DFT results

- phosphorus-doped oxide (PSG) with 1 P per 8 Si (Si32P4O74 cell), reaction Si-O + HBr → Si-Br + H-O of one molecule with one Si-O bond, at a typical Si–O–Si linkage of 148°, breaking bond 1.62 Å, target Si bonded to 4 O, leaving O to 2 Si: PBE0-D3(BJ) on r2SCAN+rVV10 geometries (remark: barely checked against measurements; the glass is a bond-switching model; probably about 0.2 eV too low, to judge by coupled cluster on molecules) saddle-point energy (isolated molecule + pristine glass taken as zero) 1.93 eV, activation barrier ΔE‡ referenced to the molecule's most stable precursor state at the bond 0.98 eV
- 4H-silicon carbide, interstitial Mn (Mn_i) diffusion, path: the lowest for long-range travel within one plane, charge +2: r2SCAN (remark: the supercell may bias an open shell's anisotropy; not checked against measurements) Em(ΔV/V0 = -1.5%, hydrostatic strain) 2.410 eV, Em(ΔV/V0 = +1.5%, hydrostatic strain) 2.320 eV, Em at -2% biaxial (001) in-plane strain 2.224 eV, Em at +2% biaxial (001) in-plane strain 2.473 eV, diffusion barrier for the most favourable orientation under uniaxial [100] loading, strain -1% 2.311 eV, diffusion barrier for the most favourable orientation under uniaxial [100] loading, strain +1% 2.373 eV
- Zn in place of one Si atom 5.4 Å below the Sc-terminated ScSi(010) surface, axes c < a < b: RPBE on rescaled rev-vdW-DF2 geometries (remark: the same calculation in rev-vdW-DF2 missed its lab check on pure metals; run without spin, though it may be magnetic) energy to replace one silicon atom with zinc using the elemental solids as reservoirs 1.00 eV
- O vacancy in amorphous In–Ga–O with a cation ratio In:Ga of 2:1, 180-atom cell, configuration 6: HSE06 (relaxed in HSE06) + transition-state theory with r2SCAN prefactors (remark: a learned potential made the glass; not checked against measurements; corrected for the glass's own relaxation) log D (base 10, D in cm²/s) for the +2 charge state at 100 °C -22.6, log D (base 10, D in cm²/s) for the +2 charge state at 200 °C -18.1, log D (base 10, D in cm²/s) for the +2 charge state at 300 °C -15.1, log D (base 10, D in cm²/s) for the +2 charge state at 400 °C -13.1